Computed values

According to DD-RSH-CAM, Ag on the Nb site (AgNb) in ferroelectric lithium niobate (R3c) has a minimum Ag–O interatomic distance in charge state +1 of 2.09 Å, an Ag displacement from the ideal lattice site, charge state +1 of 0.24 Å, a minimum Ag–O interatomic distance in charge state -2 of 2.08 Å, an Ag displacement from the ideal lattice site, charge state -2 of 0.09 Å, a minimum Ag–O interatomic distance in charge state -3 of 2.09 Å and an Ag displacement from the ideal lattice site, charge state -3 of 0.08 Å. At the DFT-HSE06 level, Ag on Hf's site in HfZrO4 (Cmmm) shows a minimum Ag–O interatomic distance in charge state +1 of 2.01 Å, an Ag displacement from the ideal lattice site, charge state +1 of 0.00 Å, a minimum Ag–O interatomic distance in charge state 0 of 2.02 Å, an Ag displacement from the ideal lattice site, charge state 0 of 0.00 Å, a minimum Ag–O interatomic distance in charge state -1 of 2.13 Å and an Ag displacement from the ideal lattice site, charge state -1 of 0.00 Å.